We ran DFT-r2SCAN on the extrinsic stacking fault (ESF) on (111) in boron arsenide (BAs) (F-43m, #216) (periodic images 53 Å apart) (remark: not checked against measurements) and found that its calculated bandgap of the fault-free crystal is 1.375 eV.
When the anti-phase boundary on the (110) plane in zinc selenide (ZnSe) (F-43m, #216) (rigidly shifted along the boundary plane from the ideal structure, periodicity 30 Å) is calculated with DFT-r2SCAN (remark: not checked against measurements), the calculated bandgap of the fault-free crystal is 1.875 eV.
We ran HSE06 on r2SCAN geometries on the extrinsic stacking fault (ESF) on (0001) in silicon (Si) (P6_3/mmc, #194) (periodic images 54 Å apart) and found that its calculated bandgap of the fault-free crystal is 0.970 eV.
When the I1-type BSF on (0001) in gallium nitride (GaN) (P6_3mc, #186) (periodic images 49 Å apart) is calculated with HSE06 on r2SCAN geometries, the calculated bandgap of the fault-free crystal is 3.214 eV.
When the (11-20) inversion domain boundary with the IDB* structure in silicon carbide (SiC) (P6_3mc, #186) (periodic images 29 Å apart) is calculated with HSE06 on r2SCAN geometries (remark: not checked against measurements), the calculated bandgap of the fault-free crystal is 3.160 eV.
We ran HSE06 on r2SCAN geometries on the intrinsic stacking fault on (111) in BN (F-43m) (under 2% compressive biaxial strain in the plane, repeated every 48 Å) (remark: not checked against measurements) and found that its calculated bandgap of the fault-free crystal is 5.782 eV.
When the coherent (111) twin boundary in gallium phosphide (GaP) (F-43m, #216) (rotation-type twin, equibiaxial in-plane tensile strain of 2%, twin-to-twin separation 34 Å) is calculated with TASK on r2SCAN geometries (remark: not checked against measurements), the calculated bandgap of the fault-free crystal is 2.104 eV.
We ran HSE06 on r2SCAN geometries on the prismatic stacking fault on (11-20) in CdS (P63mc) (with a shift of 1/2[1-101], repeated every 29 Å) (remark: not checked against measurements) and found that its calculated bandgap of the fault-free crystal is 2.193 eV.
When the intrinsic stacking fault on (111) in Ge (Fd-3m) (under 3% tensile strain along the plane's normal, counting the work against that constant stress, repeated every 47 Å) is calculated with HSE06 on r2SCAN geometries (remark: not checked against measurements; the cell has little or no gap), the calculated bandgap of the fault-free crystal is 0.329 eV.
When the (111) ISF in carbon (C) (Fd-3m, #227) (periodic images 47 Å apart) is calculated with DFT-r2SCAN (remark: not checked against measurements), the calculated bandgap of the fault-free crystal is 4.358 eV.
When the anti-phase boundary on the (110) plane in beryllium telluride (BeTe) (F-43m, #216) (periodic images 30 Å apart) is calculated with DFT-r2SCAN (remark: not checked against measurements), the calculated bandgap of the fault-free crystal is 2.376 eV.
We ran HSE06 on r2SCAN geometries on the (111) ISF in gallium antimonide (GaSb) (F-43m, #216) (periodic images 50 Å apart) and found that its calculated bandgap of the fault-free crystal is 0.764 eV.
We ran DFT-r2SCAN on the coherent (111) twin boundary in indium phosphide (InP) (F-43m, #216) (rotational twin, 3% compressive strain normal to the plane, including the work against the corresponding constant stress, periodic images 36 Å apart) (remark: not checked against measurements) and found that its calculated bandgap of the fault-free crystal is 1.050 eV.
When the Holt-type inversion domain boundary on (10-10) in aluminum nitride (AlN) (P6_3mc, #186) (rigidly shifted along the boundary plane from the ideal structure, periodicity 30 Å) is calculated with TASK on r2SCAN geometries (remark: not checked against measurements), the calculated bandgap of the fault-free crystal is 5.904 eV.
When the coherent (111) twin boundary in zinc sulfide (ZnS) (F-43m, #216) (rotation-type twin, equibiaxial in-plane tensile strain of 2%, twin-to-twin separation 34 Å) is calculated with HSE06 on r2SCAN geometries (remark: not checked against measurements), the calculated bandgap of the fault-free crystal is 3.122 eV.
When the anti-phase boundary on the (110) plane in indium arsenide (InAs) (F-43m, #216) (after a lateral shift from the ideal structure, 2% in-plane biaxial compressive strain, fault spacing 30 Å) is calculated with DFT-r2SCAN (remark: not checked against measurements), the calculated bandgap of the fault-free crystal is 0.134 eV.